post-reaction complex of the ligand exchange Ta(CH$_3$)$_2$Br$_3$ + Al(CH$_3$)$_3$ → Ta(CH$_3$)$_3$Br$_2$ + Al(CH$_3$)$_2$Br in the gas phase, singlet spin state / ωB97X-D3(BJ) / r_Ta–Br (bond cleaved in the reaction) 2.85 Å / tantalum-bromine bond order from Mayer analysis for the bond that the reaction breaks 0.45 / r_Al–C (bond cleaved in the reaction) 3.65 Å / aluminum-carbon bond order from Mayer analysis for the bond that the reaction breaks 0.00 / r_Ta–C (bond formed during the reaction) 2.14 Å / Ta-C Mayer bond order (bond formed by the reaction) 1.16